Compound, Symmetry, Case, Functional, Energy relative to the unstrained cell [meV/atom], "Mean in-plane stress, positive in tension [GPa]"
Bi2Si2O7, C2/m, "+1% biaxial strain in the (001) plane, other dimensions held", MACE-MPA-0 (machine-learned potential), 2.381, 2.633